Calculated properties

compound, symmetry, system, functional, remark, ¹⁷⁷Hf Fermi contact hyperfine interaction [MHz], ¹⁷⁷Hf anisotropic hyperfine parameter b (A∥ = a + 2b) [MHz]
ordered Hf0.5Zr0.5O2, Pc, "La dopant on a Zr site next to a Si dopant on a Hf site, polar orthorhombic phase, Hf and Zr in alternate (001) planes, charge 0, spin 1/2, about C1 symmetry, nucleus: Hf with 7 O at 2.09 to 2.32 Å, 3.44 Å from the atom with the most spin", DD-PBE0 on HSE06 geometries, "a lower, rearranged state exists; the isotropic part lacks core polarization", -11.1, 0.37
monoclinic HfO2, P21/c, "W on Hf's site next to Zr on Hf's site, charge 0, spin 1, about C1 symmetry, nucleus: Hf with 7 O at 2.05 to 2.24 Å, 3.42 Å from the atom with the most spin", PBEsol on HSE06 geometries, hardly checked against measurements for such a metal; the isotropic part lacks core polarization, 6.74, 0.19
HfSiO4, I4_1/amd, "La dopant on a Hf site next to an O-site vacancy, charge -2, spin 1/2, about Cs symmetry, nucleus: Hf with 8 O at 2.09 to 2.35 Å, 3.54 Å from the atom with the most spin", HSE06, "hardly checked against measurements for such a metal; the orbital term is left out, and may be large; the isotropic part lacks core polarization", 10.6, -0.35
wurtzite AlN, P6_3mc, "Hf dopant on an Al site next to a Si dopant on an Al site, charge +1, spin 1/2, about C1 symmetry, nucleus: Hf with 5 N at 2.02 to 2.76 Å, part of the defect and with the most spin", DD-PBE0 on HSE06 geometries, "hardly checked against measurements for such a metal; sensitive to the k-mesh; rough, as it's sensitive to the k-mesh; the orbital term is left out, and may be large; the isotropic part lacks core polarization", 6.91, -7.81
monoclinic ZrO2, -, "Hf dopant on a Zr site next to a Ta dopant on a Zr site, charge 0, spin 1/2, about C1 symmetry, nucleus: Hf with 7 O at 2.05 to 2.26 Å, part of the defect, 3.45 Å from the atom with the most spin", r2SCAN on HSE06 geometries, hardly checked against measurements for such a metal; the isotropic part lacks core polarization, 0.55, -0.08
alpha-Al2O3, -, "Hf dopant on an Al site next to an Y dopant on an Al site, charge 0, spin 1/2, about C3 symmetry, nucleus: Hf with 6 O at 2.04 to 2.14 Å, part of the defect and with the most spin", r2SCAN on HSE06 geometries, "hardly checked against measurements for such a metal; the orbital term is left out, and may be large; the isotropic part lacks core polarization", 51.2, 5.62